gas-phase reaction BMe2(CF3) → BMe(CF3) + Me by PBE0-D3(BJ) (remark: not checked against measurements) => bond strength as the dissociation enthalpy at T = 298 K 441.3 kJ mol⁻¹, reaction entropy at 298 K and 1 bar 160 J/(mol K)
Ni(CH₂CHCH₂)₂ + Al(CH₃)₃ → Ni(CH₂CHCH₂)(CH₃) + Al(CH₂CHCH₂)(CH₃)₂ (gas-phase ligand exchange) by PBE0-D3(BJ)//ωB97X-D3(BJ) (remark: not checked against measurements) => molar reaction enthalpy Δ_rH at T = 298 K 137.4 kJ mol⁻¹